First-principles data

We ran rev-vdW-DF2//r²SCAN+rVV10 on the etch step (*Si)(*SiH)2SiH + Br2(g) → (*Si)(*SiH)2SiBr + HBr(g) (Br2 replacing H) on slab of Si(110) whose top-layer atoms are each capped with one H (simulation box with 1.25 nm² in-plane area) (remark: not checked against measurements) and found that its E$_{ads}$ of the reactant (negative if bound) is -0.34 eV and its ΔE (separated reactants → separated products) is -1.79 eV.
When the reaction O-Ni(C5H5)* + H2S → O-Ni(SH)* + CpH (co-reactant's ligand exchange; following O-H* + NiCp2 → O-Ni(C5H5)* + CpH; the grafted Ni is bonded to one O of the surface) on α-cristobalite SiO$_2$(101) with 4.9 single Si-OH groups per nm² (slab model with a 1.63 nm² lateral cell) is calculated with rev-vdW-DF2//r²SCAN+rVV10 (remark: not checked against measurements), the reactant adsorption energy (negative if bound) is -0.73 eV, the ΔE$_{rxn}$ from the separated reactants to the separated products is 0.73 eV, the ΔE$_{rxn}$ from the separated reactants to the separated products, at the most favourable site found is 0.59 eV, the E$_{rxn}$ with the gaseous product still adsorbed, relative to the separated reactants is -0.95 eV and the energy required to desorb the gaseous product is 1.68 eV.
When the etch step (*Ge)(*GeH)GeCl2 + HCl(g) → (*Ge)GeCl3 + *GeH2 (HCl breaking the Ge-Ge chain bond; once the site has reacted with 1 HCl) on slab of Ge(110) whose top-layer atoms are each capped with one H (simulation box with 1.36 nm² in-plane area) is calculated with HSE06-D3(BJ)//r²SCAN+rVV10 (remark: not checked against measurements), the E$_{ads}$ of the reactant (negative if bound) is -0.31 eV and the reaction energy from separated reactants to product at the most favorable site found is 0.72 eV.